First-principles data

Q: What does PW91 give for Be4Te3Se in P-43m (remark: doubtful: it includes the strain energy of another functional's geometry)?
A: The alloy formation enthalpy from the F-43m parent compounds BeTe and BeSe is 26.96 meV/atom.

Task: estimate the HSE06@PBE result for a (110)-oriented surface of zinc-blende SiC (slab thickness 6.2 Å, H-passivated).
Answer: calculated E<sub>g</sub>^dir 3.431 eV
When bulk SiC (cubic, F-43m) is measured, the smallest direct gap is 6.0 eV (300 K).

Task: estimate the DFT (PBE) result for Pb<sub>4</sub>S<sub>2</sub>SeTe in R3m, No. 160 (remark: doubtful).
Answer: hole effective mass m<sub>h</sub>* harmonically averaged over directions 0.145 m0

Q: What does DFT (PBEsol) give for a (10-10)-oriented surface of CrVSe<sub>2</sub> in P-3m1, No. 164 (12.6-Å-thick slab) (remark: not the ground state; doubtful)?
A: The magnetic moment per atom is 0.9 Bohr magnetons per atom.

Task: estimate the DFT (PBE) result for a (010)-oriented surface of Pb<sub>2</sub>Si in Imm2, No. 44 (20.8-Å-thick slab) (remark: doubtful: the cells may differ in a second way, such as a distortion that only some of them made, so their differences needn't come from the stated change).
Answer: surface formation energy -0.1 J m-2

Task: estimate the SevenNet-l3i5 (machine-learned potential) result for the (110) surface of Rb2BrI in P4/mmm (14.2 Å film).
Answer: surface formation energy 0.0 J m-2

Task: estimate the optB88-vdW result for Ti5NbN6 in C2/m.
Answer: DOS within ~0.4 eV of E<sub>F</sub> 0.423 states/eV per atom

Q: What does PBE0@PBE give for a (001)-oriented surface of GeSiO<sub>4</sub> in P-42<sub>1</sub>m, No. 113 (11.1-Å-thick slab)?
A: The conduction band minimum below the vacuum level is 4.3 eV.

Q: What does PET-MAD-S 1.6 (machine-learned potential) give for Sn3PbGe4Si4 in P1?
A: The formation energy from the elements is 0.1 eV/atom.

Q: What does r2SCAN meta-GGA give for a (010)-oriented surface of CsO in Immm, No. 71 (12.7-Å-thick slab)?
A: The conduction band minimum below the vacuum level is 0.7 eV.

Task: estimate the rev-vdW-DF2 result for WTaGeSi<sub>3</sub> in Amm2, No. 38.
Answer: DOS within ~0.4 eV of E<sub>F</sub> 0.261 states/eV per atom

Q: What does DFT (PBE) give for a neutral Cd vacancy (site 1 of 2) in Cd2ZnTe3 in P3m1 (24-atom cell)?
A: The average outward breathing displacement of the defect's nearest neighbours is -0.214 Å and the maximum host-atom displacement Δr<sub>max</sub> is 0.238 Å.